Calculated properties

Q: What does rev-vdW-DF2 give for wurtsalt ZnZrN$_2$?
A: The density ρ is 6.22 g/cc and the formation energy with respect to competing phases is -36 meV per atom.

Q: What does r²SCAN give for Dy$_5$Ru$_2$Bi [No. 140]?
A: The density ρ is 10.00 g/cc, the formation energy with respect to competing phases is 19 meV per atom and the DOS at the Fermi level is 0.84 per eV per atom.

Q: What does r²SCAN+rVV10 give for Rb$_2$Ag$_2$SnTe$_4$ [No. 42]?
A: The density ρ is 5.64 g/cc, the formation energy with respect to competing phases is -4 meV per atom and the E$_{coh}$ is 2.99 eV per atom.

Q: What does r²SCAN give for La$_4$MnOS$_6$ [No. 186]?
A: The density ρ is 5.06 g/cc, the formation energy with respect to competing phases is 15 meV per atom and the E$_{coh}$ is 5.77 eV per atom.

Task: estimate the r²SCAN result for RaTiO$_3$ [No. 38].
Answer: density ρ 7.66 g/cc, formation energy with respect to competing phases -18 meV per atom and E$_{coh}$ 6.22 eV per atom

Q: What does r²SCAN+rVV10 give for Mg4ZnSe5 [I-4]?
A: The density ρ is 3.66 g/cc, the formation energy with respect to competing phases is 27 meV per atom and the E$_{coh}$ is 3.56 eV per atom.

Task: estimate the r²SCAN result for Ni$_8$Si [No. 139].
Answer: density ρ 8.80 g/cc, formation energy with respect to competing phases 27 meV per atom, E$_{coh}$ 4.80 eV per atom and DOS at the Fermi level 0.81 per eV per atom

Q: What does r²SCAN give for Pr3AsSe2 [Immm]?
A: The density ρ is 6.55 g/cc, the formation energy with respect to competing phases is -2 meV per atom and the DOS at the Fermi level is 0.39 per eV per atom.

Q: What does r²SCAN give for NiSi2 [Fm-3m]?
A: The density ρ is 4.88 g/cc, the formation energy with respect to competing phases is -27 meV per atom and the DOS at the Fermi level is 0.27 per eV per atom.
Experimentally, NiSi2 (Fm-3m) has a density of 4.83 g/cm³.

Q: What does r²SCAN give for NbO(PO4) [P4/n]?
A: The density ρ is 4.00 g/cc, the formation energy with respect to competing phases is -37 meV per atom and the E$_{coh}$ is 6.12 eV per atom.

Task: estimate the r²SCAN result for Ta$_4$SiC$_2$ [No. 63].
Answer: density ρ 13.72 g/cc, formation energy with respect to competing phases 65 meV per atom, E$_{coh}$ 7.98 eV per atom and DOS at the Fermi level 0.30 per eV per atom

Task: estimate the r²SCAN result for Ag2PdO2 [Immm].
Answer: density ρ 8.63 g/cc, formation energy with respect to competing phases 33 meV per atom and E$_{coh}$ 3.42 eV per atom

Task: estimate the r²SCAN result for Zn$_2$CoTa$_2$O$_8$ [No. 15].
Answer: density ρ 7.08 g/cc, formation energy with respect to competing phases 17 meV per atom and E$_{coh}$ 5.88 eV per atom

Task: estimate the r²SCAN result for gupeiite (Fe$_3$Si).
Answer: density ρ 7.31 g/cc, formation energy with respect to competing phases 15 meV per atom, E$_{coh}$ 4.87 eV per atom and DOS at the Fermi level 0.69 per eV per atom
When it is measured, the density is 7.25 g/cm³ (D0_3, from lattice parameters).

Task: estimate the r²SCAN+rVV10 result for Hf$_2$Se$_3$ [No. 9].
Answer: density ρ 8.88 g/cc, formation energy with respect to competing phases 15 meV per atom, E$_{coh}$ 5.76 eV per atom and DOS at the Fermi level 0.42 per eV per atom

Task: estimate the r²SCAN+rVV10 result for MgAl$_2$Si$_2$O$_8$ [No. 2].
Answer: density ρ 2.84 g/cc, formation energy with respect to competing phases 52 meV per atom and E$_{coh}$ 6.37 eV per atom

Q: What does r²SCAN give for NaLa$_2$TaO$_6$ [No. 14]?
A: The density ρ is 6.91 g/cc, the formation energy with respect to competing phases is -5 meV per atom and the E$_{coh}$ is 6.75 eV per atom.

Q: What does r²SCAN give for PtCdBi [F-43m]?
A: The density ρ is 12.16 g/cc, the formation energy with respect to competing phases is 11 meV per atom, the E$_{coh}$ is 3.32 eV per atom and the DOS at the Fermi level is 0.33 per eV per atom.

Task: estimate the r²SCAN+rVV10 result for Y$_3$ZrO [No. 123].
Answer: density ρ 5.37 g/cc, formation energy with respect to competing phases 117 meV per atom, E$_{coh}$ 5.55 eV per atom and DOS at the Fermi level 0.73 per eV per atom

Q: What does r²SCAN give for CsTaSBr4 [C2]?
A: The density ρ is 4.54 g/cc, the formation energy with respect to competing phases is 16 meV per atom and the E$_{coh}$ is 3.81 eV per atom.

Task: estimate the r²SCAN+rVV10 result for LiHgVO$_4$ [No. 113].
Answer: density ρ 5.66 g/cc, formation energy with respect to competing phases 15 meV per atom and E$_{coh}$ 4.62 eV per atom

Task: estimate the r²SCAN+rVV10 result for In$_2$TeSe [No. 187].
Answer: density ρ 5.58 g/cc, formation energy with respect to competing phases 19 meV per atom and E$_{coh}$ 3.15 eV per atom

Q: What does HSE give for LaInO [P4/nmm]?
A: The density ρ is 6.23 g/cc and the formation energy with respect to competing phases is 43 meV per atom.

Task: estimate the r²SCAN result for α-B$_2$O$_3$.
Answer: density ρ 2.52 g/cc, formation energy with respect to competing phases -1284 meV per atom and E$_{coh}$ 6.72 eV per atom
In the lab, B2O3 (P3121) shows a density of 2.56 g/cm³ (B2O3-I (hexagonal)) and a cohesive energy of 6.4718 eV per atom (hexagonal, 0 K).

Task: estimate the HSE06+D3 result for Sm2O2Se [P-3m1].
Answer: density ρ 7.62 g/cc and formation energy with respect to competing phases -122 meV per atom

Q: What does r²SCAN give for Fe$_3$GaSi$_2$ [No. 164]?
A: The density ρ is 7.66 g/cc, the formation energy with respect to competing phases is 105 meV per atom, the E$_{coh}$ is 4.48 eV per atom and the DOS at the Fermi level is 0.37 per eV per atom.

Task: estimate the rev-vdW-DF2 result for orthorhombic GeS [Pnma].
Answer: density ρ 4.16 g/cc and formation energy with respect to competing phases -82 meV per atom
Experiment gives it a density of 4.2 g/cm³ (orthorhombic, B16 type).

Task: estimate the GGA-PBEsol result for YMg$_2$In$_3$ [No. 47].
Answer: density ρ 5.75 g/cc, formation energy with respect to competing phases 92 meV per atom and DOS at the Fermi level 0.52 per eV per atom

Q: What does r²SCAN+rVV10 give for Li$_2$BaTe$_2$ [No. 139]?
A: The density ρ is 4.79 g/cc, the formation energy with respect to competing phases is 28 meV per atom and the E$_{coh}$ is 3.62 eV per atom.

Task: estimate the r²SCAN result for CrCoSi$_2$ [No. 4].
Answer: density ρ 6.14 g/cc, formation energy with respect to competing phases 91 meV per atom, E$_{coh}$ 4.66 eV per atom and DOS at the Fermi level 0.42 per eV per atom

Q: What does r²SCAN+rVV10 give for Sn$_5$Te$_6$ [No. 12]?
A: The density ρ is 6.38 g/cc, the formation energy with respect to competing phases is 16 meV per atom, the E$_{coh}$ is 3.19 eV per atom and the DOS at the Fermi level is 0.45 per eV per atom.

Task: estimate the r²SCAN result for Ca$_2$Pt$_3$O$_8$ [No. 166].
Answer: density ρ 7.67 g/cc, formation energy with respect to competing phases -20 meV per atom and E$_{coh}$ 4.90 eV per atom